Relaxed structures from a DFT study of a neutral P atom on N's site in H-covered AlN(000-1)

They can include metastable forms and reference structures, such as a clean host or a free molecule. Learned potentials proposed many of the starting structures, and made any amorphous part.

A slab (Al60H27N62P), relaxed in r2SCAN+rVV10 with the first 45 atoms held:
150
Lattice="10.7519 0 0 -5.3759 9.3114 0 0 0 27.5" pbc="T T F"
H 3.158 0.852 6
H 8.435 2.309 6
H -0.841 3.047 6
H -2.218 3.955 6
H 3.059 5.413 6
H 4.535 6.151 6
H 3.158 7.059 6
H -2.317 8.517 6
H -0.841 9.255 6
N 3.584 0 6.337
N -1.792 3.104 6.337
N 3.584 6.208 6.337
H 8.96 0 6.707
H 0.896 1.552 6.707
H 6.272 1.552 6.707
H 3.584 3.104 6.707
H 0.896 4.656 6.707
H 6.272 4.656 6.707
H -1.792 6.208 6.707
H -4.48 7.76 6.707
H 0.896 7.76 6.707
Al 3.584 0 8.287
Al 8.96 0 8.287
Al 0.896 1.552 8.287
Al 6.272 1.552 8.287
Al -1.792 3.104 8.287
Al 3.584 3.104 8.287
Al 0.896 4.656 8.287
Al 6.272 4.656 8.287
Al -1.792 6.208 8.287
Al 3.584 6.208 8.287
Al -4.48 7.76 8.287
Al 0.896 7.76 8.287
N 1.792 0 8.875
N 7.168 0 8.875
N -0.896 1.552 8.875
N 4.48 1.552 8.875
N 1.792 3.104 8.875
N 7.168 3.104 8.875
N -0.896 4.656 8.875
N 4.48 4.656 8.875
N -3.584 6.208 8.875
N 1.792 6.208 8.875
N -0.896 7.76 8.875
N 4.48 7.76 8.875
Al 1.794 0.002 10.761
Al 7.167 0 10.753
Al -0.895 1.555 10.762
Al 4.477 1.551 10.762
Al 1.791 3.104 10.753
Al 7.17 3.104 10.761
Al -0.894 4.652 10.762
Al 4.477 4.656 10.762
Al -3.584 6.208 10.752
Al 1.794 6.206 10.761
Al -0.897 7.762 10.762
Al 4.479 7.757 10.762
N 3.582 0.001 11.38
N 8.963 0.002 11.368
N 0.898 1.553 11.383
N 6.27 1.555 11.372
N -1.791 3.104 11.381
N 3.581 3.104 11.379
N 0.898 4.654 11.383
N 6.27 4.653 11.372
N -1.789 6.206 11.368
N 3.582 6.206 11.38
N -4.479 7.763 11.373
N 0.897 7.756 11.373
Al 8.963 0.002 13.245
Al -1.789 6.206 13.245
Al 3.577 0.004 13.261
Al 0.901 1.553 13.268
Al 6.272 1.558 13.253
Al -1.792 3.104 13.264
Al 3.578 3.104 13.26
Al 6.272 4.65 13.253
Al 0.901 4.655 13.268
Al 3.577 6.204 13.261
Al -4.478 7.765 13.254
Al 0.898 7.754 13.254
N 7.17 0.001 13.849
N -3.582 6.206 13.849
N 1.789 0.003 13.894
N -0.892 1.549 13.874
N 4.478 1.557 13.871
N 1.793 3.104 13.909
N 7.17 3.104 13.878
N -0.892 4.658 13.874
N 4.478 4.651 13.871
N 1.789 6.205 13.894
N -0.899 7.76 13.854
N 4.477 7.759 13.854
Al 7.158 0.003 15.719
Al 4.487 1.543 15.747
Al 4.487 4.665 15.747
Al 7.158 6.204 15.719
Al 4.48 7.745 15.726
Al -0.896 7.774 15.726
Al -0.89 1.558 15.751
Al 1.782 3.104 15.803
Al 7.174 3.104 15.772
Al -0.89 4.649 15.751
Al 1.791 6.212 15.793
Al -3.585 9.307 15.793
N 6.257 7.733 16.345
N 0.881 7.786 16.345
N 3.599 0.002 16.361
N 6.273 1.54 16.354
N 0.885 1.557 16.423
N -1.773 3.104 16.36
N 3.594 3.104 16.415
N 0.885 4.651 16.424
N 6.273 4.668 16.354
N -1.796 6.217 16.355
N 3.599 6.206 16.361
N 3.579 9.302 16.355
Al 6.345 1.603 18.245
Al 8.898 3.104 18.25
Al 6.345 4.605 18.245
Al -1.822 6.243 18.21
Al -4.46 7.76 18.233
Al 0.916 7.759 18.233
Al 3.554 9.276 18.21
Al 0.851 1.334 18.315
Al 3.747 3.104 18.273
Al 0.85 4.874 18.316
Al 3.521 6.212 18.252
Al -1.855 9.307 18.251
N 7.167 0.008 18.822
N 4.552 1.5 18.818
N 9.785 1.508 18.819
N 7.177 3.104 18.792
N -0.967 4.7 18.819
N 4.551 4.708 18.818
N 7.167 6.2 18.822
N 1.805 6.311 18.793
N -0.894 7.765 18.811
N 4.482 7.754 18.811
N -3.571 9.208 18.793
P 1.777 3.104 19.431
H 4.527 1.514 19.84
H 9.774 1.521 19.84
H -0.978 4.687 19.84
H 4.527 4.694 19.839
H -3.572 6.21 19.842
H -0.893 7.748 19.833
H 4.483 7.772 19.833
H 1.804 9.309 19.842
H 1.916 3.101 20.83

A slab (Al60H27N62P), relaxed in r2SCAN+rVV10 with the first 45 atoms held:
150
Lattice="10.7519 0 0 -5.3759 9.3114 0 0 0 27.5" pbc="T T F"
H 3.158 0.852 6
H 8.435 2.309 6
H -0.841 3.047 6
H -2.218 3.955 6
H 3.059 5.413 6
H 4.535 6.151 6
H 3.158 7.059 6
H -2.317 8.517 6
H -0.841 9.255 6
N 3.584 0 6.337
N -1.792 3.104 6.337
N 3.584 6.208 6.337
H 8.96 0 6.707
H 0.896 1.552 6.707
H 6.272 1.552 6.707
H 3.584 3.104 6.707
H 0.896 4.656 6.707
H 6.272 4.656 6.707
H -1.792 6.208 6.707
H -4.48 7.76 6.707
H 0.896 7.76 6.707
Al 3.584 0 8.287
Al 8.96 0 8.287
Al 0.896 1.552 8.287
Al 6.272 1.552 8.287
Al -1.792 3.104 8.287
Al 3.584 3.104 8.287
Al 0.896 4.656 8.287
Al 6.272 4.656 8.287
Al -1.792 6.208 8.287
Al 3.584 6.208 8.287
Al -4.48 7.76 8.287
Al 0.896 7.76 8.287
N 1.792 0 8.875
N 7.168 0 8.875
N -0.896 1.552 8.875
N 4.48 1.552 8.875
N 1.792 3.104 8.875
N 7.168 3.104 8.875
N -0.896 4.656 8.875
N 4.48 4.656 8.875
N -3.584 6.208 8.875
N 1.792 6.208 8.875
N -0.896 7.76 8.875
N 4.48 7.76 8.875
Al 1.794 0 10.759
Al 7.167 0 10.754
Al 4.479 1.55 10.761
Al -0.896 1.553 10.761
Al 1.792 3.103 10.752
Al 7.17 3.104 10.761
Al -0.897 4.654 10.763
Al 4.479 4.658 10.763
Al -3.584 6.208 10.752
Al 1.794 6.208 10.761
Al -0.897 7.762 10.761
Al 4.48 7.758 10.761
N 3.581 0 11.381
N 8.963 0 11.373
N 0.897 1.548 11.377
N 6.27 1.554 11.375
N -1.792 3.102 11.379
N 3.584 3.102 11.373
N 0.897 4.656 11.375
N 6.273 4.656 11.375
N -1.792 6.209 11.373
N 3.584 6.209 11.378
N -4.479 7.763 11.377
N 0.894 7.758 11.375
Al 3.579 0 13.261
Al 8.964 0 13.253
Al 0.899 1.547 13.258
Al 6.272 1.555 13.257
Al 3.582 3.1 13.253
Al 8.957 3.103 13.26
Al 0.898 4.657 13.257
Al 6.274 4.654 13.257
Al -1.794 6.211 13.253
Al 3.582 6.209 13.26
Al -4.477 7.764 13.258
Al 0.896 7.757 13.257
N 1.792 0 13.902
N 7.172 0 13.857
N 4.476 1.548 13.874
N -0.89 1.55 13.874
N 1.79 3.098 13.873
N 7.168 3.104 13.879
N -0.898 4.66 13.858
N 4.478 4.652 13.858
N -3.586 6.213 13.873
N 1.792 6.208 13.878
N -0.9 7.763 13.874
N 4.486 7.761 13.874
Al 7.161 0 15.73
Al -0.892 4.649 15.731
Al 4.484 4.662 15.731
Al 1.792 0 15.796
Al 4.483 1.543 15.752
Al -0.889 1.559 15.752
Al 1.783 3.102 15.752
Al 7.168 3.104 15.773
Al 1.792 6.208 15.773
Al 7.159 6.21 15.752
Al -0.893 7.768 15.753
Al 4.487 7.753 15.752
N 3.584 0 16.417
N 8.959 0 16.361
N 6.268 1.536 16.355
N 0.896 1.552 16.417
N -1.776 3.108 16.355
N 3.585 3.105 16.361
N 0.884 4.644 16.355
N 6.26 4.668 16.355
N -1.791 6.207 16.362
N 3.6 6.203 16.355
N -4.48 7.759 16.417
N 0.892 7.775 16.355
Al 8.953 0 18.219
Al 6.332 1.613 18.247
Al 3.587 3.11 18.219
Al 8.877 3.125 18.247
Al 6.295 4.573 18.247
Al 0.919 4.738 18.247
Al -1.789 6.202 18.219
Al 3.501 6.186 18.247
Al 0.956 7.698 18.247
Al 3.624 0 18.314
Al 0.876 1.587 18.314
Al 6.252 7.725 18.314
N 7.167 0 18.817
N 4.532 1.589 18.808
N 9.798 1.579 18.808
N 7.168 3.104 18.796
N 1.798 3.167 18.809
N -0.895 4.655 18.816
N 4.48 4.657 18.816
N 7.174 6.144 18.808
N 1.792 6.208 18.796
N -0.844 7.723 18.808
N 4.422 7.733 18.808
P 1.792 0 19.679
H 7.178 0 19.839
H 9.805 1.546 19.83
H 4.501 1.599 19.83
H 1.822 3.145 19.83
H 4.475 4.647 19.838
H -0.901 4.664 19.838
H -3.554 6.166 19.83
H -0.875 7.713 19.83
H 4.429 7.765 19.83

A slab (Al60H27N62P), relaxed in r2SCAN+rVV10 with the first 45 atoms held:
150
Lattice="10.7519 0 0 -5.3759 9.3114 0 0 0 27.5" pbc="T T F"
H 3.158 0.852 6
H 8.435 2.309 6
H -0.841 3.047 6
H -2.218 3.955 6
H 3.059 5.413 6
H 4.535 6.151 6
H 3.158 7.059 6
H -2.317 8.517 6
H -0.841 9.255 6
N 3.584 0 6.337
N -1.792 3.104 6.337
N 3.584 6.208 6.337
H 8.96 0 6.707
H 0.896 1.552 6.707
H 6.272 1.552 6.707
H 3.584 3.104 6.707
H 0.896 4.656 6.707
H 6.272 4.656 6.707
H -1.792 6.208 6.707
H -4.48 7.76 6.707
H 0.896 7.76 6.707
Al 3.584 0 8.287
Al 8.96 0 8.287
Al 0.896 1.552 8.287
Al 6.272 1.552 8.287
Al -1.792 3.104 8.287
Al 3.584 3.104 8.287
Al 0.896 4.656 8.287
Al 6.272 4.656 8.287
Al -1.792 6.208 8.287
Al 3.584 6.208 8.287
Al -4.48 7.76 8.287
Al 0.896 7.76 8.287
N 1.792 0 8.875
N 7.168 0 8.875
N -0.896 1.552 8.875
N 4.48 1.552 8.875
N 1.792 3.104 8.875
N 7.168 3.104 8.875
N -0.896 4.656 8.875
N 4.48 4.656 8.875
N -3.584 6.208 8.875
N 1.792 6.208 8.875
N -0.896 7.76 8.875
N 4.48 7.76 8.875
Al 1.792 0.002 10.767
Al 7.165 0 10.752
Al 4.483 1.55 10.758
Al -0.895 1.554 10.769
Al 1.791 3.102 10.759
Al 7.167 3.103 10.76
Al -0.898 4.657 10.758
Al 4.481 4.66 10.761
Al -3.583 6.206 10.752
Al 1.796 6.21 10.76
Al -0.896 7.759 10.761
Al 4.478 7.755 10.758
N 3.589 0 11.373
N 0.896 1.55 11.399
N 6.271 1.553 11.382
N 3.592 3.104 11.365
N 8.955 3.109 11.371
N 0.894 4.663 11.368
N 6.272 4.654 11.377
N -1.791 6.208 11.378
N 3.584 6.208 11.386
N 0.895 7.758 11.377
N 6.269 7.756 11.369
N 3.582 9.305 11.365
Al 3.602 3.108 13.239
Al 8.942 3.115 13.248
Al 0.896 4.677 13.245
Al 6.271 7.746 13.246
Al -1.78 9.305 13.249
Al 3.571 9.299 13.239
Al 0.897 1.551 13.3
Al 6.267 1.554 13.268
Al 6.274 4.653 13.26
Al -1.79 6.204 13.261
Al 3.585 6.213 13.272
Al 0.897 7.756 13.26
N 9.817 1.549 13.838
N 1.814 3.137 13.837
N 4.469 1.551 13.884
N 7.158 3.104 13.894
N -0.892 4.65 13.875
N 4.485 4.66 13.877
N -3.579 6.201 13.878
N 1.797 6.216 13.894
N -0.892 7.752 13.879
N 4.487 7.769 13.884
N -3.566 9.28 13.859
N 1.785 9.31 13.876
Al 9.631 1.558 15.692
Al 1.898 3.302 15.691
Al -3.476 9.125 15.727
Al 4.46 1.538 15.772
Al 7.12 3.112 15.798
Al -0.88 4.628 15.76
Al 4.518 4.698 15.761
Al 7.175 6.166 15.764
Al 1.809 6.253 15.799
Al -0.864 7.733 15.765
Al 4.502 7.77 15.772
Al 1.737 9.3 15.76
N 6.243 1.536 16.381
N 8.902 3.128 16.391
N 3.64 3.155 16.4
N 0.905 4.718 16.391
N 6.267 4.668 16.396
N -1.78 6.187 16.38
N 3.612 6.225 16.38
N 6.29 7.684 16.416
N 0.888 7.77 16.396
N -1.736 9.258 16.416
N 3.512 9.288 16.4
P 0.884 1.573 16.606
Al -1.779 6.185 18.24
Al 8.966 0.014 18.269
Al 6.294 1.599 18.277
Al 3.569 3.105 18.269
Al 8.895 3.079 18.299
Al 6.31 4.585 18.29
Al 0.95 4.699 18.299
Al 3.532 6.213 18.277
Al 0.939 7.691 18.29
Al -4.418 7.812 18.326
Al -1.868 9.284 18.326
N 4.468 1.542 18.839
N 7.163 3.084 18.832
N -0.881 4.63 18.833
N 1.812 6.203 18.832
N 4.495 7.765 18.839
Al 0.941 1.474 18.864
N 4.487 4.658 18.852
N -3.566 6.181 18.852
N -0.882 7.731 18.852
N 1.787 9.306 18.852
N 9.787 1.54 19.09
N 1.837 3.157 19.09
N -3.533 9.224 19.083
H 7.161 0.005 19.874
H 4.455 1.563 19.862
H -0.884 4.635 19.855
H 4.479 4.664 19.874
H -3.53 6.187 19.874
H -0.906 7.703 19.874
H 4.483 7.787 19.862
H 9.438 1.549 20.053
H 2.003 3.464 20.053

A slab (Al60H27N62P), relaxed in r2SCAN+rVV10 with the first 45 atoms held:
150
Lattice="10.7519 0 0 -5.3759 9.3114 0 0 0 27.5" pbc="T T F"
H 3.158 0.852 6
H 8.435 2.309 6
H -0.841 3.047 6
H -2.218 3.955 6
H 3.059 5.413 6
H 4.535 6.151 6
H 3.158 7.059 6
H -2.317 8.517 6
H -0.841 9.255 6
N 3.584 0 6.337
N -1.792 3.104 6.337
N 3.584 6.208 6.337
H 8.96 0 6.707
H 0.896 1.552 6.707
H 6.272 1.552 6.707
H 3.584 3.104 6.707
H 0.896 4.656 6.707
H 6.272 4.656 6.707
H -1.792 6.208 6.707
H -4.48 7.76 6.707
H 0.896 7.76 6.707
Al 3.584 0 8.287
Al 8.96 0 8.287
Al 0.896 1.552 8.287
Al 6.272 1.552 8.287
Al -1.792 3.104 8.287
Al 3.584 3.104 8.287
Al 0.896 4.656 8.287
Al 6.272 4.656 8.287
Al -1.792 6.208 8.287
Al 3.584 6.208 8.287
Al -4.48 7.76 8.287
Al 0.896 7.76 8.287
N 1.792 0 8.875
N 7.168 0 8.875
N -0.896 1.552 8.875
N 4.48 1.552 8.875
N 1.792 3.104 8.875
N 7.168 3.104 8.875
N -0.896 4.656 8.875
N 4.48 4.656 8.875
N -3.584 6.208 8.875
N 1.792 6.208 8.875
N -0.896 7.76 8.875
N 4.48 7.76 8.875
Al 7.167 0 10.757
Al 4.496 1.537 10.751
Al 9.836 1.546 10.751
Al 1.792 3.104 10.788
Al 7.176 3.104 10.77
Al -0.916 4.662 10.751
Al 4.496 4.671 10.751
Al -3.584 6.208 10.757
Al 1.797 6.228 10.75
Al -0.9 7.767 10.771
Al 4.476 7.752 10.771
Al -3.579 9.291 10.75
N 0.871 1.507 11.332
N 3.636 3.104 11.327
N 0.871 4.701 11.332
N 3.579 0.007 11.396
N 6.284 1.553 11.393
N -1.785 3.104 11.396
N 6.284 4.655 11.393
N -1.798 6.218 11.388
N 3.579 6.2 11.396
N 0.89 7.769 11.392
N 6.266 7.75 11.392
N 3.578 9.301 11.388
Al 0.769 1.324 13.189
Al 3.847 3.104 13.181
Al 0.769 4.884 13.189
Al 3.569 0.02 13.291
Al 6.327 1.545 13.286
Al -1.774 3.104 13.29
Al 6.327 4.663 13.286
Al -1.827 6.249 13.278
Al 3.568 6.187 13.291
Al 6.256 7.712 13.285
Al 0.88 7.807 13.285
Al 3.549 9.27 13.278
N 7.17 -0.001 13.911
N 4.556 1.529 13.906
N 9.796 1.496 13.903
P 1.796 3.104 13.934
N 7.19 3.104 13.918
N -0.956 4.712 13.903
N 4.556 4.679 13.906
N -3.582 6.208 13.911
N 1.774 6.286 13.923
N 4.468 7.741 13.9
N -0.908 7.778 13.9
N -3.602 9.233 13.923
Al 1.777 0.003 15.834
Al -0.883 1.55 15.793
Al 4.487 1.558 15.799
Al 7.177 3.104 15.826
Al -0.883 4.658 15.793
Al 4.487 4.65 15.799
Al 1.777 6.205 15.835
Al 7.157 6.209 15.791
Al 4.479 7.741 15.787
Al -0.897 7.779 15.787
Al 1.782 9.31 15.791
Al 1.779 3.104 16.125
N 3.589 0.013 16.418
N 6.272 1.54 16.419
N -1.763 3.104 16.411
N 6.272 4.668 16.419
N -1.795 6.216 16.419
N 3.589 6.194 16.418
N 6.259 7.743 16.424
N 0.883 7.776 16.424
N 3.581 9.303 16.419
N 0.858 1.522 16.535
N 3.632 3.104 16.543
N 0.858 4.686 16.535
Al 6.314 1.609 18.312
Al 8.901 3.104 18.311
Al 6.314 4.599 18.312
Al -1.789 6.209 18.278
Al 3.52 6.209 18.322
Al 0.936 7.707 18.318
Al -4.44 7.813 18.318
Al -1.856 9.31 18.322
Al 3.587 9.31 18.278
Al 0.917 1.459 18.414
Al 3.627 3.104 18.392
Al 0.917 4.749 18.414
N 7.174 0.003 18.879
N 4.501 1.528 18.932
N 9.839 1.549 18.926
N 1.796 3.104 18.935
N 7.175 3.104 18.85
N -0.913 4.659 18.926
N 4.501 4.679 18.932
N -3.578 6.205 18.879
N 1.81 6.235 18.915
N -0.889 7.757 18.876
N 4.487 7.762 18.876
N -3.566 9.284 18.915
H 9.751 1.544 19.945
H -1.001 4.663 19.944
H -3.563 6.209 19.901
H -0.903 7.746 19.898
H 4.473 7.774 19.898
H 1.813 9.31 19.901
H 4.529 1.478 19.952
H 1.801 3.104 19.959
H 4.529 4.73 19.952

A slab (Al60H27N62P), relaxed in r2SCAN+rVV10 with the first 45 atoms held:
150
Lattice="10.7519 0 0 -5.3759 9.3114 0 0 0 27.5" pbc="T T F"
H 3.158 0.852 6
H 8.435 2.309 6
H -0.841 3.047 6
H -2.218 3.955 6
H 3.059 5.413 6
H 4.535 6.151 6
H 3.158 7.059 6
H -2.317 8.517 6
H -0.841 9.255 6
N 3.584 0 6.337
N -1.792 3.104 6.337
N 3.584 6.208 6.337
H 8.96 0 6.707
H 0.896 1.552 6.707
H 6.272 1.552 6.707
H 3.584 3.104 6.707
H 0.896 4.656 6.707
H 6.272 4.656 6.707
H -1.792 6.208 6.707
H -4.48 7.76 6.707
H 0.896 7.76 6.707
Al 3.584 0 8.287
Al 8.96 0 8.287
Al 0.896 1.552 8.287
Al 6.272 1.552 8.287
Al -1.792 3.104 8.287
Al 3.584 3.104 8.287
Al 0.896 4.656 8.287
Al 6.272 4.656 8.287
Al -1.792 6.208 8.287
Al 3.584 6.208 8.287
Al -4.48 7.76 8.287
Al 0.896 7.76 8.287
N 1.792 0 8.875
N 7.168 0 8.875
N -0.896 1.552 8.875
N 4.48 1.552 8.875
N 1.792 3.104 8.875
N 7.168 3.104 8.875
N -0.896 4.656 8.875
N 4.48 4.656 8.875
N -3.584 6.208 8.875
N 1.792 6.208 8.875
N -0.896 7.76 8.875
N 4.48 7.76 8.875
Al 1.793 3.121 10.745
Al 7.169 6.191 10.744
Al 1.794 0 10.795
Al 7.174 0 10.76
Al 4.493 1.56 10.753
Al 9.839 1.561 10.753
Al 7.17 3.104 10.763
Al -0.9 4.659 10.769
Al 4.476 4.652 10.769
Al 1.794 6.208 10.763
Al -0.883 7.751 10.753
Al 4.463 7.751 10.753
N 3.624 0 11.345
N 0.875 1.585 11.342
N 6.251 7.726 11.342
N 8.969 0 11.386
N 6.283 1.554 11.388
N -1.799 3.114 11.391
N 3.581 3.097 11.386
N 6.266 4.644 11.388
N 0.89 4.668 11.388
N -1.795 6.214 11.386
N 3.577 6.198 11.391
N 0.907 7.758 11.388
Al 3.808 0 13.204
Al 0.784 1.746 13.2
Al 6.16 7.565 13.2
Al 8.981 0 13.276
Al 6.323 1.564 13.279
Al 3.573 3.085 13.276
Al 8.924 3.142 13.282
Al 6.257 4.605 13.279
Al 0.881 4.706 13.279
Al -1.803 6.226 13.276
Al 3.548 6.169 13.282
Al 0.947 7.748 13.279
N 7.191 0 13.894
N 4.554 1.579 13.898
N 9.796 1.603 13.898
N 7.168 3.104 13.921
N 1.778 3.181 13.897
N 4.468 4.635 13.895
N -0.908 4.676 13.895
N 7.154 6.13 13.897
N 1.792 6.208 13.921
N -0.822 7.733 13.898
N 4.42 7.709 13.898
P 1.791 0 14.075
Al 7.171 0 15.778
Al 4.493 1.528 15.786
Al -0.881 1.575 15.786
Al 1.765 3.103 15.785
Al 7.168 3.104 15.818
Al -0.897 4.659 15.779
Al 4.478 4.653 15.779
Al 1.792 6.208 15.818
Al 7.141 6.209 15.785
Al 4.495 7.737 15.786
Al -0.883 7.783 15.786
Al 1.792 0 16.34
N 8.978 0 16.414
N 6.279 1.539 16.414
N -1.784 3.116 16.413
N 3.575 3.088 16.415
N 0.882 4.655 16.414
N 6.258 4.656 16.414
N -1.801 6.224 16.415
N 3.592 6.195 16.413
N 0.903 7.772 16.414
N 3.692 0 16.542
N 0.842 1.645 16.542
N 6.218 7.666 16.542
Al 8.961 0 18.276
Al 6.313 1.613 18.302
Al 3.583 3.103 18.276
Al 8.887 3.109 18.302
Al 6.304 4.59 18.302
Al 0.928 4.722 18.302
Al -1.793 6.209 18.276
Al 3.511 6.203 18.302
Al 0.937 7.699 18.302
Al 3.597 0 18.404
Al 0.89 1.563 18.404
Al 6.266 7.748 18.404
N 1.792 0 18.693
N 7.166 0 18.87
N 4.499 1.577 18.939
N 9.825 1.555 18.939
N 1.805 3.133 18.939
N 7.168 3.104 18.863
N -0.895 4.654 18.87
N 4.481 4.658 18.87
N 1.792 6.208 18.862
N 7.181 6.179 18.939
N -0.877 7.734 18.939
N 4.449 7.756 18.939
H 7.178 0 19.892
H 4.475 4.647 19.892
H -0.901 4.664 19.892
H 9.718 1.554 19.955
H 4.551 1.67 19.955
H 1.859 3.224 19.956
H 7.235 6.087 19.955
H -0.825 7.641 19.955
H 4.342 7.757 19.955
